| Crystal | Space group | Functional | Remark | Result |
|---|---|---|---|---|
| Mn$_{5}$AgGe$_{4}$ | #8 | r2SCAN meta-GGA | the magnetic order is undecided | maximum magnetic moment on an individual atom 3.52 Bohr magnetons; magnetization 0.00 T; abs((N_↑ − N_↓)/(N_↑ + N_↓)) at E$_{F}$ 0.00 %; energy advantage of parallel spin alignment over the best alternative arrangement -19 meV per magnetic atom |
| Sr$_{2}$MnGeO$_{6}$ | #225 | r2SCAN meta-GGA | - | maximum magnetic moment on an individual atom 2.45 Bohr magnetons; magnetization 0.00 T; energy advantage of parallel spin alignment over the best alternative arrangement -17 meV per magnetic atom |
| Li$_{2}$AgSiO$_{4}$ | #84 | r2SCAN meta-GGA | - | maximum magnetic moment on an individual atom 0.43 Bohr magnetons; magnetization 0.00 T; energy advantage of parallel spin alignment over the best alternative arrangement -4 meV per magnetic atom |
| Ba$_{3}$Mn$_{4}$Zn$_{3}$As$_{4}$Te$_{4}$ | #119 | r²SCAN+rVV10 | - | maximum magnetic moment on an individual atom 3.95 Bohr magnetons; magnetization 0.00 T; energy advantage of parallel spin alignment over the best alternative arrangement -437 meV per magnetic atom |
| Mn6Fe17O32 | C2/m | r²SCAN+U | - | maximum magnetic moment on an individual atom 4.11 Bohr magnetons; magnetization 1.03 T; energy advantage of parallel spin alignment over the best alternative arrangement -199.5 meV per magnetic atom |
| CoGaSn$_{2}$Sb$_{3}$ | #1 | r²SCAN+rVV10 | the magnetic order is undecided | maximum magnetic moment on an individual atom 0.77 Bohr magnetons; magnetization 0.00 T; abs((N_↑ − N_↓)/(N_↑ + N_↓)) at E$_{F}$ 12 % |
| Sr3Ta3Ni4 | R-3m | r2SCAN meta-GGA | the magnetic order is undecided | maximum magnetic moment on an individual atom 0.29 Bohr magnetons; magnetization 0.00 T; abs((N_↑ − N_↓)/(N_↑ + N_↓)) at E$_{F}$ 0.00 %; energy advantage of parallel spin alignment over the best alternative arrangement -6 meV per magnetic atom |
| KNiO$_{2}$ | #15 | r²SCAN+U | - | maximum magnetic moment on an individual atom 0.81 Bohr magnetons; magnetization 0.00 T; energy advantage of parallel spin alignment over the best alternative arrangement -1 meV per magnetic atom |
| Fe$_{3}$Ni$_{24}$Ge$_{4}$Sb | #221 | r2SCAN meta-GGA | - | maximum magnetic moment on an individual atom 3.29 Bohr magnetons; magnetization 0.63 T; abs((N_↑ − N_↓)/(N_↑ + N_↓)) at E$_{F}$ 39 %; energy advantage of parallel spin alignment over the best alternative arrangement 150 meV per magnetic atom |
| Ba2ZrMoO6 | Cm | r²SCAN+U | - | maximum magnetic moment on an individual atom 1.08 Bohr magnetons; magnetization 0.00 T; energy advantage of parallel spin alignment over the best alternative arrangement -48 meV per magnetic atom |
| ScVF$_{6}$ | #225 | r²SCAN+U | - | maximum magnetic moment on an individual atom 1.54 Bohr magnetons; magnetization 0.00 T; energy advantage of parallel spin alignment over the best alternative arrangement -1 meV per magnetic atom |
| CuOs$_{2}$O$_{6}$ | #136 | r²SCAN+U | - | maximum magnetic moment on an individual atom 0.34 Bohr magnetons; magnetization 0.00 T; abs((N_↑ − N_↓)/(N_↑ + N_↓)) at E$_{F}$ 0.00 %; energy advantage of parallel spin alignment over the best alternative arrangement -6 meV per magnetic atom |
| Sc2TiCoPd8 | P4/mmm | r2SCAN meta-GGA | the magnetic order is undecided | maximum magnetic moment on an individual atom 1.91 Bohr magnetons; magnetization 0.12 T; abs((N_↑ − N_↓)/(N_↑ + N_↓)) at E$_{F}$ 37 % |
| Bi$_{2}$Fe$_{2}$O$_{5}$ | #33 | r²SCAN+U+rVV10 | - | maximum magnetic moment on an individual atom 3.33 Bohr magnetons; magnetization 0.00 T; energy advantage of parallel spin alignment over the best alternative arrangement -26 meV per magnetic atom |
| Ti$_{6}$GaGe | #225 | r2SCAN meta-GGA | the magnetic order is undecided | maximum magnetic moment on an individual atom 0.35 Bohr magnetons; magnetization 0.00 T; abs((N_↑ − N_↓)/(N_↑ + N_↓)) at E$_{F}$ 0.00 %; energy advantage of parallel spin alignment over the best alternative arrangement -2 meV per magnetic atom |
| V$_{2}$Cr$_{3}$Si | #164 | r2SCAN meta-GGA | - | maximum magnetic moment on an individual atom 2.33 Bohr magnetons; magnetization 0.00 T; abs((N_↑ − N_↓)/(N_↑ + N_↓)) at E$_{F}$ 0.00 % |
| BaSrVWO$_{6}$ | #166 | HSE06 hybrid DFT | - | maximum magnetic moment on an individual atom 2.01 Bohr magnetons; magnetization 0.00 T; energy advantage of parallel spin alignment over the best alternative arrangement -87 meV per magnetic atom |
| ZnCo2MnO4 | Pmc21 | r²SCAN+U | - | maximum magnetic moment on an individual atom 3.97 Bohr magnetons; magnetization 0.12 T; energy advantage of parallel spin alignment over the best alternative arrangement -98 meV per magnetic atom |
| V$_{2}$PtSnSb$_{2}$ | #63 | r2SCAN meta-GGA | - | maximum magnetic moment on an individual atom 2.21 Bohr magnetons; magnetization 0.00 T; abs((N_↑ − N_↓)/(N_↑ + N_↓)) at E$_{F}$ 0.00 %; energy advantage of parallel spin alignment over the best alternative arrangement -187 meV per magnetic atom |
| Fe2AlSn | P-3m1 | r2SCAN meta-GGA | the magnetic order is undecided | maximum magnetic moment on an individual atom 2.61 Bohr magnetons; magnetization 0.87 T; abs((N_↑ − N_↓)/(N_↑ + N_↓)) at E$_{F}$ 10 %; energy advantage of parallel spin alignment over the best alternative arrangement 0.0 meV per magnetic atom |
| La$_{4}$NiSb$_{5}$ | #194 | r²SCAN+rVV10 | the magnetic order is undecided | maximum magnetic moment on an individual atom 0.35 Bohr magnetons; magnetization 0.03 T; abs((N_↑ − N_↓)/(N_↑ + N_↓)) at E$_{F}$ 7 %; energy advantage of parallel spin alignment over the best alternative arrangement 0.0 meV per magnetic atom |
| CrRuO4 | Cmmm | r²SCANh | - | maximum magnetic moment on an individual atom 2.17 Bohr magnetons; magnetization 0.00 T; energy advantage of parallel spin alignment over the best alternative arrangement -170 meV per magnetic atom |
| Li$_{2}$CrVO$_{4}$ | #91 | r²SCAN+U | - | maximum magnetic moment on an individual atom 2.39 Bohr magnetons; magnetization 0.17 T; energy advantage of parallel spin alignment over the best alternative arrangement -53 meV per magnetic atom |
| V$_{3}$Co | #225 | r2SCAN meta-GGA | - | maximum magnetic moment on an individual atom 1.32 Bohr magnetons; magnetization 0.19 T; abs((N_↑ − N_↓)/(N_↑ + N_↓)) at E$_{F}$ 25 %; energy advantage of parallel spin alignment over the best alternative arrangement 11.6 meV per magnetic atom |